DFT results

Compound & System & Method & Remark & Distance from H to the nearest host atom [Å] & Coordination number of H \\
\hline
added hydrogen atom in amorphous Ti$_{42}$C$_{17}$N$_{41}$ & mean over cells, at the most stable site & r2SCAN meta-GGA & a learned potential made the glass & 1.07 & 1.3 \\